Compound  System  Method  Remark  log10 rate constant (cm3 molecule-1 s-1, 100 °C, high-P limit)  log10 rate constant (cm3 molecule-1 s-1, 200 °C, high-P limit)  log10 rate constant (cm3 molecule-1 s-1, 300 °C, high-P limit)  log10 rate constant (cm3 molecule-1 s-1, 400 °C, high-P limit)
the gas-phase ligand exchange Ta((CH3)3CN)(N(CH3)2)3 + SiH(CH3)3 → TaH((CH3)3CN)(N(CH3)2)2 + Si(CH3)3(N(CH3)2)  -  transition-state theory with Eckart tunneling on r²SCAN-D4//ωB97X-D3(BJ)  not checked against measurements  -24.1  -22.6  -21.6  -20.8
protolysis reaction Ti(CH3)Cl3(g) + (CH3)2NNH2(g) → Ti(CH3N(CH3)NH)(CH3)Cl2(g) + HCl(g)  -  transition-state theory with Eckart tunneling on ωB97M-V//ωB97X-D3(BJ)  this method missed its lab check on rates  -19.1  -18.4  -18.0  -17.6
gas-phase Cu(Me-amd) + NH2 -> Cu(CH3NC(CH3)NCH2) + NH3  Me-amd: N,N'-dimethylacetamidinate  transition-state theory with Eckart tunneling on r²SCAN-D4//ωB97X-D3(BJ)  not checked against measurements; in ωB97M-V at 300 °C it's limited by collisions, so only an upper bound; overstated, as the saddle lies below the reactants; the pair may be trapped as a complex  -9.2  -9.2  -9.1  -9.1
reaction of WOF4 with Si2Cl6 to form WO(SiCl3)F3 and SiCl3F in the gas phase  -  transition-state theory with Eckart tunneling on ωB97M-V//ωB97X-D3(BJ)  not checked against measurements  -38.5  -33.7  -30.5  -28.2
reaction of CoCl2 with SiH2Cl2 to form Co(SiHCl2)Cl and HCl in the gas phase  -  transition-state theory with Eckart tunneling on ωB97M-V//ωB97X-D3(BJ)  not checked against measurements  -30.9  -27.1  -24.5  -22.7
gas-phase protolysis MoH2(EtCp)2 + HCOOH → MoH2(EtCp)(HCOO) + EtCpH  EtCpH: 1-ethylcyclopentadiene  transition-state theory with Eckart tunneling on r²SCAN-D4//ωB97X-D3(BJ)  the same calculation in ωB97M-V missed its lab check on rates  -31.4  -28.0  -25.7  -24.1
the gas-phase abstraction SiH2I2 + CF3 → SiHI2 + CHF3  -  transition-state theory with Eckart tunneling on CCSD(T)//ωB97X-D3(BJ)  this method's rates of abstraction were about tenfold off measurements; its basis overbinds saddles with such heavy atoms, so the barrier is probably too low  -15.8  -15.3  -15.0  -14.7
gas-phase reaction Mo(CH2CHCH2)4 + HCOOH → Mo(CH2CHCH2)3(HCOO) + CH3CHCH2  -  transition-state theory with Eckart tunneling on ωB97M-V//ωB97X-D3(BJ)  this method missed its lab check on rates; part of the path wasn't followed, so the barrier may be higher  -26.9  -24.2  -22.4  -21.1